Computed values

Task: estimate the DFT-PBEsol result for CsLi3Br4 in Pm-3m (remark: doubtful: the cell and its end members may not have kept one structure).
Answer: mixing enthalpy with respect to Fm-3m LiBr and Fm-3m CsBr 301.0 meV atom⁻¹

Q: What does AM05 give for CsLiBr2 in P4/mmm (remark: doubtful: the cell and its end members may not have kept one structure)?
A: The mixing enthalpy with respect to Fm-3m LiBr and Fm-3m CsBr is 253.1 meV atom⁻¹.